Computed values

BH2OC(CH3)(CHC(CH3)(O)) adsorbed on Co(0001) by rev-vdW-DF2 => longest O-C bond length within the adsorbate 1.45 Å, longest C-C bond length within the adsorbate 1.51 Å
Cu(hfac)2 adsorbed on Al-terminated θ-CuAl2(001) precovered with 1.1 hfac per nm², 1.83 nm² cell, hfac: hexafluoroacetylacetonate by rev-vdW-DF2 (remark: the surface itself rearranges; the layer rearranges into a higher form than its reference, and a lower one may exist) => longest O-C bond length within the adsorbate 1.49 Å, longest C-C bond length within the adsorbate 1.54 Å, longest C-F bond length within the adsorbate 1.43 Å